First-principles data

## orthorhombic ordered HgTe0.75S0.25 (Cmmm, no. 65), on the lattice of Pb4Te3S
GGA-PBE results
mean distance to the nearest neighbour: 2.900 Å
mean distance from the Hg site to its first shell of neighbours: 3.090 Å

## orthorhombic Rb2Pd3Se4 (rubidium palladium selenide) (Fddd, no. 70), +1% uniaxial strain along [010]
HSE results
calculated band gap: 1.70 eV